SevenNet-0 (machine-learned potential) predicts that Rb3NaLi4O4 (Pm) has a maximum zone-centre phonon frequency ω_max of the modelled cell of 746.5 cm^-1. DFT (PBE) predicts that Pb6SnS7 (R-3m) has a computed width of the largest electronic gap close to EF of 0.320 eV and a computed gap between the highest occupied and lowest unoccupied levels of 0.320 eV. DFT (PBEsol) gives a neutral Ge vacancy in GeSi2O6 (C2) (36-atom cell, from the pure elements) an E_form of 12.93 eV. HSE06@PBE gives a (100) slab of Cd2ZnS2Se (I-4m2) (thickness t = 6.1 Å) a valence band maximum below the vacuum level of 6.23 eV. DFT-LDA gives a (010) slab of ZrTiSi2 (Pmc2_1) (thickness t = 5.1 Å) a density of states within about 0.2 eV of the Fermi energy of 1.177 states/eV per atom. revPBE+D3(BJ) predicts that the (100) surface of GaAlN2 (Pmn21) (4.8 Å film) has a valence band maximum below the vacuum level of 5.33 eV. LAK gives NiSi2 (nickel disilicide) (Fm-3m) a density of states within about 0.4 eV of the Fermi energy of 0.258 states/eV per atom. DFT (PBEsol) gives a (0001) slab of hexagonal Ti3Sn (thickness t = 9.4 Å) a work function of 4.39 eV. DFT (PBE) gives Hf5MnAs4 (C2/m) a net magnetic moment μ of 0.15 μB per atom. DFT (PBEsol) predicts that a Ga_Nb⁰ center in niobium gallium carbide MAX phase (P6_3/mmc) (supercell size: 32 atoms, reference: pure elements) has an E_form of 3.12 eV. SevenNet-0 (machine-learned potential) gives a neutral Se vacancy (site 6 of 6) in WZr3S2Se6 (P3m1) (36-atom cell, from the pure elements) (remark: doubtful: it includes the strain energy of another functional's geometry) an E_form of 2.41 eV. WC gives MgCdS2 (P4/mmm) a computed gap between the highest occupied and lowest unoccupied levels of 0.080 eV.